Computed values

Formula & Symmetry & Case & Functional & Result \\
\hline
Pr2Zn6Ge3 & P-62m & - & r²SCAN & pressure derivative of the highest mode frequency 4.1 cm-1/GPa; mode Grüneisen parameter of the highest-frequency phonon 1.41; lowest Grüneisen parameter among modes from 50 cm-1 upward 1.4; B_0 85 GPa \\
K2Li3FeO4 & P21/c & - & r2SCAN+U & ω_max 696 cm^-1; maximum ω_LO(Γ) 694 cm^-1; first moment of the normalized phonon density of states 333 cm^-1; Debye temperature Θ_D based on the mean phonon frequency ⟨ω⟩ 639 K; maximum phonon gap width Δω_max 0 cm^-1; ZPVE 61.9 meV/atom \\
3R-zirconium(II) chloride & - & at 300 K & r2SCAN+rVV10 & grain-interior phonon thermal conductivity parallel to a at 100 nm grain size 20 W/m-K; lattice thermal conductivity along the b axis within a single 100 nm grain 20 W/m-K; c-axis κ_ph within one 100 nm crystallite 0.88 W/m-K \\
Ba3FeRhO6 & R-3c & at 300 K & r2SCAN+U & percentage ratio of third-order to harmonic forces under classical thermal sampling 15; percentage of the inverse lifetime of heat-carrying phonons due to four-phonon collisions 5; coherences' conductivity κ_C as a percentage of total lattice thermal conductivity 9 \\